Calculated properties

| Crystal | Space group | System | Method | Remark | Result |
|---|---|---|---|---|---|
| substitutional Ga on an Al site near the amorphous Al2O3/amorphous InGaZn4O7 interface | - | 5-coordinated site (all O) in amorphous Al2O3, 1.0 Å away from interface 2 | HISS | one site in one model; shallow levels aren't counted | charge state stable throughout the band gap of amorphous InGaZn4O7 0.00 e |
| amorphous In-Ga-Zn oxide (In:Ga:Zn = 1:2:1) | - | In atom (bonded to 6 O; 3.93 Å from the defect) at interstitial H (charge -1; as a hydroxyl; nearest metals Ga at 2.5 Å, Ga at 2.5 Å, Ga at 2.8 Å, In at 2.8 Å and In at 3.0 Å) | r²SCAN | such values missed their lab check, which had only other elements; a learned potential made the glass; it may ionize in a larger cell; metals trap two of the electrons, and in HSE06 such forms are almost never as stable as charge +1; includes a lasting rearrangement of the glass | ¹¹⁵In quadrupolar coupling constant C_Q -195 MHz; EFG asymmetry parameter η 0.32 |
| atomic chlorine on the silicon-terminated (112) face of tetragonal WSi2 precovered with fluorine at 14.5 atoms/nm² | - | in-plane cell area 1.24 nm² | optB88-vdW//rev-vdW-DF2 | the same calculation in rev-vdW-DF2 missed its lab check on clean surfaces; the surface itself rearranges; the layer rearranges into a lower form than its reference; the layer has a lower arrangement that the search missed; may include a further rebuilding of the surface | adsorption energy E_ads (negative = bound) -2.80 eV |
| the gas-phase ligand exchange AlF3 + BBr3 → AlBrF2 + BBr2F | - | - | transition-state theory with Eckart tunneling on ωB97M-V//ωB97X-D3(BJ) | not checked against measurements; in ωB97M-V at 300 °C it's limited by collisions, so only an upper bound; overstated, as the saddle lies below the reactants | common logarithm of the high-pressure limiting rate coefficient in cm³ molecule⁻¹ s⁻¹ at 100 °C -9.6; common logarithm of the high-pressure limiting rate coefficient in cm³ molecule⁻¹ s⁻¹ at 200 °C -9.5; common logarithm of the high-pressure limiting rate coefficient in cm³ molecule⁻¹ s⁻¹ at 300 °C -9.5; common logarithm of the high-pressure limiting rate coefficient in cm³ molecule⁻¹ s⁻¹ at 400 °C -9.5 |
| fourth intermediate in the aqueous cleavage of the Si-O bond of SiF3-OAl(OH)2(H2O) (a cluster model of a silicate of Al) by H3PO4 | - | 3 further explicit waters, etchant at 1 mol/L, associative path; at this point: adduct | B3LYP-D4/C-PCM | - | silicon–oxygen separation along the bond to the leaving group 1.810 Å |
| NH2 adsorbed on Rh(211) precovered with 5.6 Cl per nm² | - | 1.07 nm² cell | rev-vdW-DF2 | this method missed its lab check on clean surfaces | ΔEf [NH3(g)/H2(g) reference] -0.41 eV; adsorption energy difference from the bare surface (positive if weaker) 0.58 eV |
| amorphous gallium zinc oxide with an atomic Ga:Zn ratio of 1:2 | - | 48 Zn atoms, quenched sample no. 5, free of defects | r2SCAN with semicore states | such values missed their lab check; a learned potential made the glass | mean absolute C_Q(⁶⁷Zn) (all sites) 26.5 MHz; magnitude of the ⁶⁷Zn quadrupole coupling constant C_Q averaged over the 3 atoms with 3 O nearest neighbors 56.0 MHz; magnitude of the ⁶⁷Zn quadrupole coupling constant C_Q averaged over the 43 atoms with 4 O nearest neighbors 24.5 MHz |
| Ni substituting for one Mo atom at a depth of 0.7 Å in Mo(111) | - | - | r2SCAN+rVV10 on rescaled rev-vdW-DF2 geometries | the same calculation in rev-vdW-DF2 missed its lab check on pure metals | substitutional formation energy referenced to ferromagnetic solid Ni and to solid Mo 0.03 eV; E_segr from a like site at 5.2 Å depth to this site (negative if exothermic) -1.16 eV |
| wurtzite GaN | P63mc | Tc on Ga's site, charge +1, spin 1/2, about Cs symmetry | r2SCAN on HSE06 geometries | - | combined contribution of all gallium atoms to the net spin magnetisation 0.07 electrons; combined contribution of all nitrogen atoms to the net spin magnetisation 0.17 electrons; combined contribution of all technetium atoms to the net spin magnetisation 0.76 electrons |
| clean Co(0001) | - | ordered monolayer of the carboxylic acid C7H5F9O2 (R-COOH → RCOO* + ½ H2, R = 1H,1H,2H,2H-perfluorohexyl) | optB88-vdW on rev-vdW-DF2 geometries | not checked against measurements; a small difference, which magnifies errors | energy change per molecule added on taking the packing density from 2.72 to 3.17 per nm² (negative if energy is released) -2.5 eV; energy change per molecule added on taking the packing density from 3.17 to 3.81 per nm² (negative if energy is released) -1.7 eV |
| amorphous In-Ga oxide (In:Ga = 3:1) | - | In atom (bonded to 5 O at 2.09 to 2.23 Å), defect-free, quenched sample 6 | r2SCAN with semicore states | such values missed their lab check, which had only other elements; a learned potential made the glass | ¹¹⁵In quadrupolar coupling constant C_Q 191 MHz |
| La atom dissolved interstitially in amorphous CaMgSi2O6 | - | charge +2 e, most stable site in each amorphous cell, cell-averaged | r²SCAN | a learned potential made the glass; charge or spin leaves the guest in some cells | atoms-in-molecules (AIM) charge on La 2.04 e; net spin moment 1 μ_B |
| the first transition state in the aqueous cleavage of the Hf-O bond of Hf(OH)3-OTi(OH)3 (a cluster model of doped or mixed HfO2) by H3PO4 | - | 3 further explicit waters, etchant at 1 mol/L, a path on which the metal first binds the new group; at this point: Hf-O forms | B3LYP-D4/C-PCM | - | magnitude of the unstable-mode frequency 81 1/cm; r(Hf–O, forming) 2.878 Å |
| hydroxylated α-Al2O3 (0001) with a bridging OH density of 15.3 nm⁻² | - | reaction O-H* + TaF5 → O-TaF4* + HF (first ligand exchange), in-plane supercell area of 1.37 nm² | HSE06-D3(BJ)//r2SCAN+rVV10 | r2SCAN+rVV10 missed its lab check on barriers | activation energy from the adsorbed state 0.73 eV; energy of the transition state with respect to the infinitely separated reactants -1.29 eV; E(TS) − E(adsorbed products) 1.09 eV; overall Ea (max. rise from any state to a later state, incl. desorption) 0.73 eV |
| 4H-SiC | P63mc | O on C's site next to P on Si's site, 4H polytype, charge +2, Cs symmetry | HSE06 at r2SCAN's lattice | - | average distance between the defect P atom and 3 neighboring C atoms 1.787 Å; average distance between the defect O atom and 3 neighboring Si atoms 1.843 Å |
| hydroxylated monoclinic ZrO2 (-111) facet with 4.5 μ-OH groups per nm² | - | Hf atom (bonded to 4 I, and to 2 O of the surface) of intact adsorbed HfI4, coverage = 0.75/nm2 | HSE06 ΔSCF on r2SCAN+rVV10 geometries | its lab check passed, but had no case like this; its calibration, in a metal, may not carry over; a bond of the surface opens; less sure for a transition metal in a compound | Hf 4f7/2 BE (vs. E_vac of the adsorbate-free surface, one-point calibration to experiment) 21.36 eV |
| GaSb (F-43m) with Sn on 6.25% of the Ga sites (1.1×10²¹ cm⁻³) | - | periodic array of neutral dopants, at the undoped r2SCAN+rVV10 lattice, no spin-orbit coupling | r²SCAN | not checked against measurements | rms electron–defect scattering matrix element of the dopant multiplied by supercell volume Ω, for q = 1.03 Å⁻¹ at 0.17 eV from the conduction band edge 48 eV Å³ |
| wurtzite aluminum nitride | - | v_N–B_Al complex, charge 0, Cs symmetry, atom: the defect's B, with 3 N as neighbours | r²SCAN | - | Einstein wavenumber ν̃_E in the stiffest direction with the remaining atoms held fixed 626 1/cm; Einstein-oscillator wavenumber ν̃_E for one atom vibrating along its second-stiffest axis in an otherwise rigid lattice 584 1/cm; single-atom vibrational frequency in the softest direction with all other atoms frozen 529 1/cm |
| Cd-Se hydrolysis step in acidic wet etching of CdSe (modeled by the Cd(OH)(H2O)2-SeH cluster) with aqueous H3O⁺ | - | hydrolytic pathway, 1 M etchant, 3 added explicit waters | r2SCAN-D4/SMD//B3LYP-D4 | this method missed its lab check; a structure keeps a stray imaginary mode; includes the metal's uptake of water; the metal may hold too few waters | Gibbs energy of the transition state relative to the separated reactants (2 Cd-O bonds form and Cd-Se breaks, 25 °C) -3.7 kJ/mol |
| amorphous In-Ga-Zn oxide (In:Ga:Zn = 1:1:2) | - | 16 O atoms (those within 4 Å of the defect) at an O vacancy holding two H (charge 0; as two H on metals; the missing O was bonded to 2 In and 2 Zn; nearest metals Zn at 1.8 Å, In at 2.2 Å, In at 2.4 Å, Zn at 2.6 Å and Ga at 3.3 Å) | r²SCAN | not checked against measurements; a learned potential made the glass | mean initial-state ΔEB(O 1s) relative to the same atoms with no defect 0.08 eV |
| intermediate of the gas-phase ligand exchange Pt(MeCp)(CH3)3 + Al(C2H5)3 → Pt(C2H5)(MeCp)(CH3)2 + Al(C2H5)2(CH3) | - | singlet spin state, old bonds retained alongside the new | ωB97X-D3(BJ) | - | entropy difference ΔS vs. free reactants (298 K, 1 bar) -234.0 J/(mol K); platinum–aluminum interatomic distance for the additional bond joining the reactants 2.53 Å; MBO of the extra Pt–Al bond between the two reactants 0.29; hydrogen–aluminum interatomic distance for the additional bond joining the reactants 1.98 Å; MBO of the extra H–Al bond between the two reactants 0.17; Hirshfeld partial charge summed over the first reactant's atoms 0.12 e |
| non-crystalline InGaZnO4 | - | one Ar atom, most stable site in a single supercell, center 1.24 Å from the nearest unperturbed host atom, shortest guest–host distance d(Ar–O) = 2.67 Å | r2SCAN on r2SCAN+rVV10 geometries | not checked against measurements; a learned potential made the glass; bonds of the glass change | E(host + dissolved gas) − E(host) − E(free gas) 1.63 eV |
| diamond-cubic germanium | Fd-3m | Bi_Ge–B_Ge complex, ground-state configuration in each charge state | r²SCAN | - | defect relaxation volume for q = 0 -5.3 Å3; biaxial strain coefficient of the formation energy, (001) plane, tensile strain positive, charge state q = 0 31 meV/%; strain sensitivity of the defect formation energy under [110] uniaxial tensile stress, signed minimum over orientations (q = 0) 8 meV/%; highest slope of formation energy vs. tensile strain among defect orientations, uniaxial stress along [110], charge 0 22 meV/% |
| a-In–Ga–Zn–O with cation ratio In:Ga:Zn = 1:3:2 | - | O atom (bonded to 1 In, 1 Ga and 2 Zn; 3.71 Å from the defect) at an O vacancy holding two H (charge +2; as one H on metal and a hydroxyl; the missing O was bonded to 1 Ga and 3 Zn; nearest metals Zn at 1.8 Å, Zn at 1.9 Å, Ga at 2.2 Å, Zn at 2.9 Å and Ga at 3.3 Å) | r²SCAN | such values missed their lab check; a learned potential made the glass | ¹⁷O QCC (C_Q) 2.36 MHz; EFG asymmetry parameter η 0.77 |
| GaN capped with Si3N4 on its polar surfaces | - | N atom (bonded to 1 H at 1.02 Å and 2 Si at 1.69 to 1.72 Å; 2.8 Å from the defect's centre; 2.8 Å into the amorphous Si3N4 from the interface at the Ga face (0001) of GaN) at an N dangling bond (backed by two Si and one Ga) (charge -1; 1.1 Å into the amorphous Si3N4 from the interface at the Ga face (0001) of GaN) in a stack | HSE06 ΔSCF | atoms' shifts narrowly missed their lab check; one small model of the interface; includes this model's interface dipole | N 1s BE shift (reference: mean line position inside defect-free GaN) -0.32 eV |
| O interstitial at the Si-terminated NiSi2(111)–N-terminated TiN(111) coincidence interphase boundary | - | area per solute 0.88 nm², supercell with 7:12 surface cells, rotation angle 10.9°, in-plane strains in TiN of -2.8% and -2.8% | RPBE | the same calculation in r2SCAN missed its lab check; an idealized interface, with no sites tried inside the TiN; the fracture surfaces are metastable; the conductor would break within itself first | solute-induced change in the work of separation per solute atom in the Rice-Wang model, solute on the TiN side after fracture (negative = embrittling) 1.65 eV |
| α-cristobalite SiO2(101) with 4.9 single silanols per nm² | - | Bi atom (in C6H18BiClSbSi2; bonded to Cl and Sb, and to O of the surface) of the adsorbed product of the step O-BiCl2* + Sb(SiMe3)3 → O-BiCl(Sb(SiMe3)2)* + SiMe3Cl (earlier: BiCl3 binds at O-H and loses Cl as HCl), coverage 0.61 per nm² | r2SCAN on r2SCAN+rVV10 geometries | the product may have lower forms; less sure, as electrons probably drifted into a level that the hole pulls down | atoms-in-molecules (AIM) charge on Bi with the core vacancy present and its charge counted 1.48 e; Bader electrons gained by the adsorbate upon core-hole creation (overestimates the charge transfer) 0.22 |
| β-Si3N4(0001) with 6.0 NH2/nm² and 6.0 NH/nm² | - | band of the antisymmetric Si-N stretch of NH2 bonded to two Si (one mode per cell) at the reacting site after the step N-H* + MoCl5 → N-MoCl4* + HCl, in-plane cell area of 1.5 nm² | r2SCAN+rVV10 | such values missed their lab check in r2SCAN+rVV10; other bonds also changed, which the equation doesn't show; the product may have lower forms; less sure, as it couples to atoms that were held | wave number (harmonic) 713 1/cm; ω_harm (D in place of H) 664 1/cm |
| gaseous Cu(nacnac)(N2) | - | name: (N,N'-dimethyl-2,4-pentanediiminato)(dinitrogen)copper | PBE0-D3(BJ)//ωB97X-D3(BJ) | not checked against measurements | IE_v 6.59 eV; first adiabatic ionization energy 6.51 eV |
| O3≡Si• dangling bond near the SiO2/Si0.5Ge0.5(001) interface, with the Si0.5Ge0.5 pseudomorphically strained to Si | - | 3.6 Å into the amorphous SiO2 from interface 2, total charge 0, reaction: Si-H + H′2 → Si-H′ + HH′ | RPBE + transition-state theory with a kT/h prefactor | one path at one site in one model; an end point may not be fully relaxed; the path dips below its end; the same calculation in HSE06 missed its lab check | log10 of the ZPE-corrected reverse rate constant in s⁻¹ at 125 °C -19.2; log10 of the ZPE-corrected reverse rate constant in s⁻¹ at 400 °C -5.9 |
| V_O–H complex near the a-HfO2/a-SiO2 interface | - | depth in a-HfO2 = 2.7 Å, relative to interface 1 | HSE06 | one site in one model | integrated spin density in charge state -1 0.00 μ_B; minimum bond length at the H atom (H–Hf bond), charge state -1 2.047 Å; IAO partial charge on H (charge state -1) -0.34 e |
| atomic S on the Cu(100) surface | - | 1.7 S atoms/nm², most stable site | rev-vdW-DF2 | - | smallest of the three sulfur vibration frequencies in the rigid-lattice approximation 206 1/cm; S vibrational frequency (second highest of three modes, frozen lattice) 212 1/cm; S vibrational frequency (highest of three modes, frozen lattice) 267 1/cm |